DFT results

| Formula | Space group | System | Method | Remark | Result |
|---|---|---|---|---|---|
| SrAuP | P-6m2, hexagonal | - | optB88-vdW | - | N(E) within ~0.2 eV of E_F 0.104 states/eV per atom |
| TiMo3C2P2 | P3m1, trigonal | - | HSE06 | - | enthalpy of formation -0.48 eV/atom |
| Mg2Hg2SeTe3 | P-4m2, tetragonal | - | PET-OMat-S (machine-learned potential) | without LO-TO splitting | highest Γ-point phonon frequency 272 cm-1 |
| Co2GaGe2 | P-3m1, trigonal | - | PBEsol+DMFT | - | largest screened d-shell local moment in the paramagnetic phase 0.071 μB; highest instantaneous on-site magnetic moment of the d electrons 1.344 μB; mass enhancement m*/m 1.273 |
| RbKMgO2 | I4mm | on the lattice of RbKCdO2 | r2SCAN | - | average distance from each atom to its closest neighbor 2.228 angstrom; mean distance between the magnesium site and the 2 closest atoms 1.827 angstrom |
| ZrTi2C | Cmmm, orthorhombic | - | PBEsol | - | enthalpy of formation -0.46 eV/atom |
| KSnH | Ama2 | -3% biaxial strain in the (001) plane, other dimensions held | PET-OMAD-S (machine-learned potential) | - | lowest zone-center optical phonon frequency (negative if imaginary) 53.25 cm-1 |
| CuAl2Se3I | Cm, monoclinic | - | r2SCAN | - | static dielectric constant ε_0 7.7 |
| Zr4STe7 | P3m1, trigonal | - | r2SCAN+rVV10 | - | C44 7.16 GPa; ν_H 0.281 |
| MgPd2Ga | Fm-3m, cubic | - | WC | - | volume per atom 14.9 Å³/atom |
| Pb3Ge5 | Pmm2, orthorhombic | - | LDA | - | lowest zone-center optical phonon frequency (negative if imaginary) 25.18 cm-1 |
| OsRuAs4 | P2/m, monoclinic | - | PBEsol | doubtful | electron band mass 0.33 m₀ |